Computed values

| Formula | Symmetry | Method | Result |
|---|---|---|---|
| Au3Ge2 | Cmcm | r2SCAN | Fermi-level density of states 0.36 per eV per atom |
| IrSc2Si2 | P4/mbm | r2SCAN | C11 221 GPa; C12 193 GPa; C13 79.9 GPa; C33 233 GPa; C44 91.6 GPa; C66 123 GPa |
| ZrHoLiS4 | Imma | r2SCAN | NN Li–S separation 2.44 Å; NN Zr–S separation 2.56 Å; NN Ho–S separation 2.70 Å |
| ZrAg2Cs2S4 | C222 | r²SCAN+rVV10 shifted to the HSE06 gap | optical absorption edge at 1 μm⁻¹ (direct transitions only) 3.68 eV; calculated excess of the optical onset over the energy gap 0.59 eV; optical absorption edge at 10 μm⁻¹ (direct transitions only) 3.87 eV; direct optical absorption coefficient α at λ = 589 nm 0.00 per μm; ideal solar cell efficiency η (thickness L = 0.5 μm, direct absorption) 0.5 % |